Simulation summary

YPt6Ga [P4/mmm], Sn substituting for Ga, 1 in 4 | HSE06 hybrid DFT (remark: doubtful: it includes the strain energy of another functional's geometry) | substitution energy 0.19 eV
YPdAl5 [P4/mmm], In substituting for Pd, 1 in 4 | GGA-PBEsol | substitution energy 3.98 eV
BaAuGe [P6_3/mmc, hexagonal], Zn replacing Au, 1/8 substitution | TM (remark: doubtful: it includes the strain energy of another functional's geometry) | substitution energy 0.25 eV
Sc5Si3 [P6_3/mcm, hexagonal], Ni replacing Si, 1/12 substitution | GGA-PBEsol | substitution energy 1.70 eV
protactinium dioxide [Fm-3m, cubic], Gd replacing Pa, 1/8 substitution | GGA-PBEsol | substitution energy -0.83 eV
Ti4MnCu [P4/mmm, tetragonal], Hf replacing Ti (13-fold site), 1/16 substitution | HSE06 hybrid DFT | substitution energy 0.43 eV
Ga6P2AsSb3 [P3m1, trigonal], Se replacing Sb (site 2 of 3), 1/9 substitution | PET-OMat-S (machine-learned potential) | substitution energy -0.62 eV
Sc3CoIn [P6_3/mmc, hexagonal], Ni replacing Co, 1/6 substitution | r2SCAN meta-GGA | substitution energy -0.41 eV
niobium subcarbide [P-3m1, trigonal], Al replacing Nb, 1/18 substitution | GGA-PBEsol | substitution energy 1.21 eV
Ba3Cr2O8 [R-3m], La substituting for Ba (6-fold site), 1 in 6 | r2SCAN meta-GGA (remark: doubtful) | substitution energy -1.54 eV
Au7Ag2 [P-31m, trigonal], Cd replacing Au (next to 6 Ag and 6 Au), 1/21 substitution | r2SCAN meta-GGA (remark: doubtful) | substitution energy -0.19 eV
Pd2AgSe4 [I4_1/amd, tetragonal], Cu replacing Ag, 1/4 substitution | GGA-PBEsol | substitution energy -0.12 eV
WSi4C5 [R3m], P substituting for Si (site 4 of 4), 1 in 16 | optPBE-vdW (remark: doubtful: it includes the strain energy of another functional's geometry) | substitution energy 0.69 eV
InFeB2O6 [R-3, rhombohedral], Pb replacing In, 1/4 substitution | r2SCAN meta-GGA (remark: not the ground state) | substitution energy 2.57 eV
Hf4NiSn [P4/mcc, tetragonal], Ge replacing Sn, 1/4 substitution | HSE06 hybrid DFT | substitution energy -1.03 eV
Nb2Cu3Al [P6_3/mmc, hexagonal], Zr replacing Nb, 1/12 substitution | GGA-PBEsol | substitution energy -0.39 eV
TaSi2 [P3112], Ge substituting for Ta, 1 in 9 | r2SCAN+SOC (remark: doubtful: it includes the strain energy of another functional's geometry) | substitution energy 5.01 eV
CuCo2Te4 [I4_1/amd, tetragonal], Br replacing Te, 1/16 substitution | OFR2 (remark: doubtful: it includes the strain energy of another functional's geometry) | substitution energy 0.07 eV
TaVPt6 [P4/mmm, tetragonal], Hf replacing vanadium, 1/4 substitution | r2SCAN meta-GGA (remark: doubtful) | substitution energy -2.17 eV
ordered AgInSe1.5Te0.5 [C2, monoclinic], Br replacing Te, 1/4 substitution | r2SCAN meta-GGA | substitution energy 0.26 eV
ordered Ga0.625Al0.375P [Cm, monoclinic], S replacing P (site 4 of 8), 1/16 substitution | r2SCAN+D3(BJ) | substitution energy 0.47 eV
NbVNi [Amm2, orthorhombic], Zr replacing vanadium (site 1 of 3), 1/12 substitution | r2SCAN meta-GGA | substitution energy 1.60 eV
Hf3Sn2S5Se5 [P3m1, trigonal], In replacing Sn (site 2 of 2), 1/6 substitution | rVV10 (remark: doubtful) | substitution energy 0.32 eV
TiTa3O6 [R-3], P substituting for O (4-fold site), 1 in 24 | SevenNet-0 (machine-learned potential) | substitution energy 4.83 eV